{"formula": "Y3CoTe", "sg": "P21/m", "case": "(010) surface, 3.9 Å film", "xc": "DFT (PBEsol)", "average DOS within approximately ±0.2 eV of the Fermi level [states/eV per atom]": 0.983}
{"formula": "tetragonal MoPt₂Ag", "sg": "#123", "xc": "DFT (PBEsol)", "average DOS within approximately ±0.2 eV of the Fermi level [states/eV per atom]": 0.546, "average Fermi velocity [10⁵ m/s]": 5.519, "modulus of rigidity (Hill average) [GPa]": 96.81, "modulus of elasticity (Hill average) [GPa]": 253.9, "single-crystal elastic constant C11 [GPa]": 411.6, "single-crystal elastic constant C12 [GPa]": 105.3}